| compound | case | functional | remark | result |
|---|---|---|---|---|
| amorphous In-Ga-Zn-O (In:Ga:Zn = 2:3:1) | In atom (bonded to 5 O; to 6 O without the defect; 2.33 Å from the defect) at an O vacancy (charge 0; the missing O was bonded to 1 In and 2 Ga; nearest metals Ga at 1.6 Å, Ga at 1.6 Å, In at 2.3 Å, Ga at 3.5 Å and Ga at 3.8 Å) | r²SCAN | not checked against measurements; a learned potential made the glass; with the core hole its sign may differ | initial-state In 1s core-level shift (CLS) from the mean In binding energy in the defect-free film 0.56 eV; initial-state In 1s core-level binding energy shift relative to the same atom in the defect-free structure 0.41 eV |
| Ti(CH3NCH2)(N(CH3)2) adsorbed on Al-terminated Al3Ti(110) precovered with 8.6 C per nm² | A = 1.4 nm² | rev-vdW-DF2 | this method missed its lab check on clean surfaces; the surface itself rearranges; the layer rearranges into a higher form than its reference, and a lower one may exist; the layer has a lower arrangement that the search missed; may include a further rebuilding of the surface | formation energy relative to Ti(s), CH<sub>4</sub>(g), NH<sub>3</sub>(g) and H<sub>2</sub>(g) 0.34 eV |